{"compound": "Zr4InAlN2", "space_group": "P-6m2", "system": "-2% biaxial strain in the (0001) plane", "method": "DFT (PBEsol)", "density of states within about 0.2 eV of the Fermi level [states/eV per atom]": 0.382, "energy relative to the unstrained cell [meV/atom]": 11.61, "mean in-plane stress, positive in tension [GPa]": -5.824}
{"compound": "Ti₂Mo₂CN", "space_group": "I-4m2", "method": "MS2", "density of states within about 0.2 eV of the Fermi level [states/eV per atom]": 0.821}
{"compound": "Zr₃Ag₃In₂", "space_group": "Pmm2", "method": "DFT-LDA", "density of states within about 0.2 eV of the Fermi level [states/eV per atom]": 0.814}
{"compound": "InGaNSb", "space_group": "P3m1", "method": "r2SCAN meta-GGA", "density of states within about 0.2 eV of the Fermi level [states/eV per atom]": 0.177}
{"compound": "V₂CP MAX phase", "method": "LAK", "density of states within about 0.2 eV of the Fermi level [states/eV per atom]": 0.411}
{"compound": "ordered NiGe₀.₂₅Si₀.₇₅", "space_group": "Pm", "method": "DFT (PBEsol)", "density of states within about 0.2 eV of the Fermi level [states/eV per atom]": 0.301}
{"compound": "Ru₂NbVN₄", "space_group": "Cm", "system": "ε_biax = +1.2% in the (001) plane", "method": "rev-vdW-DF2", "density of states within about 0.2 eV of the Fermi level [states/eV per atom]": 0.541}
{"compound": "PdNiSi", "space_group": "P-62m", "system": "+3% uniaxial strain along [0001]", "method": "DFT-LDA", "density of states within about 0.2 eV of the Fermi level [states/eV per atom]": 0.258}